interstitial H in amorphous In-Ga-Zn oxide (In:Ga:Zn = 4:1:1), 174-atom sample no. 1 by r²SCAN + transition-state theory (remark: a learned potential made the glass; the activation energy is too high, to judge by measurements) → defect diffusivity at 100 °C in charge state +1, as log10(D in cm²/s) -20.2, defect diffusivity at 200 °C in charge state +1, as log10(D in cm²/s) -16.1, defect diffusivity at 300 °C in charge state +1, as log10(D in cm²/s) -13.5, defect diffusivity at 400 °C in charge state +1, as log10(D in cm²/s) -11.6
amorphous oxide with a metal composition of In:Ga:Zn = 10:1:1, O atom (of those within 4 Å) whose 1s level changes most at an O vacancy (charge 0) by HSE06 ΔSCF on r²SCAN geometries (remark: not checked against measurements; a learned potential made the glass; some sites may ionize in a larger cell; some sites aren't minima in HSE06; some sites include a lasting rearrangement of the glass) → average O 1s binding energy shift of 26 sites with respect to the O average in the defect-free film 0.03 eV, minimum ΔE<sub>B</sub>(O 1s) over 26 sites, referenced to the mean for O in the defect-free film -0.61 eV, highest O 1s core-level shift among 26 sites, relative to the mean O 1s binding energy of the defect-free film 0.68 eV, O 1s XPS BE shift variability between sites (1 SD, n = 26) 0.38 eV, O 1s core-level shift (CLS) from the mean O 1s binding energy of the defect-free film, averaged over the 4 sites with 2 In and 1 Ga nearest neighbours 0.16 eV, mean shift in O 1s core-electron binding energy (ΔCEBE) across the 6 sites whose first coordination shell is 3 In, measured from the O average in the defect-free film -0.22 eV
gas-phase dissociative electron attachment e⁻ + Ta(OEt)2 → Ta(OEt)⁻ + OEt by CCSD(T)//ωB97X-D3(BJ) (remark: not checked against measurements; a ground state's spin is unsure; a structure keeps a stray imaginary mode) → thermodynamic threshold (T = 0 K) 5.14 eV
amorphous oxide with a metal composition of In:Ga:Zn = 2:1:1, H atom (neighbours In at 1.73 Å (which has 4 O); nearest O at 2.43 and 2.69 Å) at an O vacancy holding two H (charge 0; as two H on metals; the missing O was bonded to 3 In; nearest metals In at 1.9 Å, In at 2.1 Å, In at 2.3 Å, In at 3.1 Å and Ga at 3.4 Å) by r2SCAN meta-GGA (remark: such values missed their lab check, which had only other elements; a learned potential made the glass) → C_Q (e²qQ/h) of ²H 0.058 MHz, electric-field-gradient (EFG) asymmetry η 0.06
the aqueous cleavage of the Si-Ge bond of SiH2(GeH3)-GeH3 (a cluster model of SiGe) by HF, no further explicit waters, etchant at 1 mol/L, direct path with no adduct by ωB97M-V/C-PCM//B3LYP-D4 (remark: this method missed its lab check) → Gibbs free energy of the reactant complex relative to the separated reactants at 25 °C 27.6 kJ/mol, G(TS) − G(separated reactants) at 25 °C for forming Si-F, breaking Si-Ge and transferring H 199.8 kJ/mol, G<sub>rel</sub> of the product complex (25 °C, reference: infinitely separated reactants) -69.5 kJ/mol
Si, substitutional tellurium atom paired with the oxygen interstitial, charge +1, spin 1/2, about Cs symmetry by r²SCAN on HSE06 geometries (remark: probably depends on the cell's size) → combined contribution of all oxygen atoms to the net spin magnetisation 0.01 electrons, combined contribution of all silicon atoms to the net spin magnetisation 0.98 electrons, combined contribution of all tellurium atoms to the net spin magnetisation 0.01 electrons
amorphous Si<sub>2</sub>N<sub>2</sub>O surface with 1.7 NH<sub>2</sub>/nm², 3.4 OH/nm² and 3.4 NH/nm², etch step (*O)2Si(OH)2 + H2O(g) → (*O)Si(OH)3 + *OH (H2O breaking the Si-O back bond; once the site has reacted with 1 H2O), at the Si that starts bonded to O at 1.60, O at 1.63, O at 1.63 and O at 1.63 Å, whose 1.60 Å bond breaks, 1.18 nm² cell by r²SCAN+rVV10 (remark: not checked against measurements; one patch of a glass that a learned potential made; one site of one small amorphous model; the surface is metastable, as it has a lower form) → adsorption energy E<sub>ads</sub> before reaction (negative = exothermic) -0.80 eV, reaction energy at the most favourable site found (product relative to separated reactants) -1.04 eV
α-cristobalite SiO2(101) with 2.4 OSiMe3 and 2.4 OH per nm², etch step (*O)Si(CH3)3 + HF(g) + H2O(g) → *OH + H2O(g) + SiF(CH3)3(g) (HF breaking the last Si-O back bond, with H2O as the proton's relay), 1.63 nm² cell by RPBE//r²SCAN+rVV10 (remark: not checked against measurements) → co-adsorption energy of both molecules before reaction (negative if bound) -0.49 eV, energy of the separated products relative to the separated reactants -1.57 eV, energy of the adsorbed products relative to the separated reactants, before desorption -1.52 eV, co-desorption energy of the two gaseous products -0.05 eV